the gas-phase reaction NbCl5 + SiH4 → NbHCl4 + SiH3Cl was studied in transition-state theory on CCSD(T)//PBE0-D3(BJ) (remark: not checked against measurements), where its log10 of the rate per molecule in s⁻¹ under 100 Pa of the co-reactant (200 °C) equals -5.2, its log10 of the rate per molecule in s⁻¹ under 100 Pa of the co-reactant (300 °C) equals -3.8 and its log10 of the rate per molecule in s⁻¹ under 100 Pa of the co-reactant (400 °C) equals -2.7. the gas-phase reaction Ru(EtCp)Et(CO)2 + NH3 → RuEt(NH2)(CO)2 + EtCpH was studied in transition-state theory on r2SCAN-D4//PBE0-D3(BJ) (remark: not checked against measurements; the saddle lies below the separated products; the barrier from the reactants' complex may be much higher), where its log10 of the rate per molecule in s⁻¹ under 100 Pa of the co-reactant (200 °C) equals -11.6, its log10 of the rate per molecule in s⁻¹ under 100 Pa of the co-reactant (300 °C) equals -9.2 and its log10 of the rate per molecule in s⁻¹ under 100 Pa of the co-reactant (400 °C) equals -7.6. Within transition-state theory on PBE0-D3(BJ), the gas-phase reaction Zr(NMe2)4 + HF → ZrF(NMe2)3 + HNMe2 (remark: not checked against measurements; the reactants first form a complex; the barrier from the reactants' complex may be much higher) is found to have a log10 of the rate per molecule in s⁻¹ under 100 Pa of the co-reactant (400 °C) of 6.4. Within transition-state theory on PBE0-D3(BJ), the gas-phase reaction As(OiPr)3 + NH3 → As(NH2)(OiPr)2 + iPrOH (remark: not checked against measurements; the barrier from the reactants' complex may be much higher) is found to have a log10 of the rate per molecule in s⁻¹ under 100 Pa of the co-reactant (200 °C) of -8.2, a log10 of the rate per molecule in s⁻¹ under 100 Pa of the co-reactant (300 °C) of -6.4 and a log10 of the rate per molecule in s⁻¹ under 100 Pa of the co-reactant (400 °C) of -5.1. the gas-phase reaction Ir(MeCp)(chd) + H2O → Ir(OH)(chd) + MeCpH (chd: 1,3-cyclohexadiene) was studied in transition-state theory on ωB97M-V//PBE0-D3(BJ) (remark: not checked against measurements; the saddle lies below the separated products; the barrier from the reactants' complex may be much higher), where its log10 of the rate per molecule in s⁻¹ under 100 Pa of the co-reactant (200 °C) equals -16.5, its log10 of the rate per molecule in s⁻¹ under 100 Pa of the co-reactant (300 °C) equals -13.3 and its log10 of the rate per molecule in s⁻¹ under 100 Pa of the co-reactant (400 °C) equals -11.0. Within transition-state theory on PBE0-D3(BJ), the gas-phase reaction Ti(NMe2)4 + HF → TiF(NMe2)3 + HNMe2 (remark: not checked against measurements; the reactants first form a complex; the barrier from the reactants' complex may be much higher) is found to have a log10 of the rate per molecule in s⁻¹ under 100 Pa of the co-reactant (300 °C) of 6.2 and a log10 of the rate per molecule in s⁻¹ under 100 Pa of the co-reactant (400 °C) of 5.7. the gas-phase reaction Ta(NEt2)5 + NH3 → Ta(NH2)(NEt2)4 + HNEt2 was studied in transition-state theory on r2SCAN-D4//PBE0-D3(BJ) (remark: not checked against measurements; the barrier from the reactants' complex may be much higher), where its log10 of the rate per molecule in s⁻¹ under 100 Pa of the co-reactant (200 °C) equals -2.2, its log10 of the rate per molecule in s⁻¹ under 100 Pa of the co-reactant (300 °C) equals -1.5 and its log10 of the rate per molecule in s⁻¹ under 100 Pa of the co-reactant (400 °C) equals -1.0. the gas-phase reaction Bi(OEt)3 + NH3 → Bi(NH2)(OEt)2 + EtOH was studied in transition-state theory on PBE0-D3(BJ) (remark: not checked against measurements; the saddle lies below the separated products; the barrier from the reactants' complex may be much higher), where its log10 of the rate per molecule in s⁻¹ under 100 Pa of the co-reactant (200 °C) equals -1.1, its log10 of the rate per molecule in s⁻¹ under 100 Pa of the co-reactant (300 °C) equals -0.6 and its log10 of the rate per molecule in s⁻¹ under 100 Pa of the co-reactant (400 °C) equals -0.2.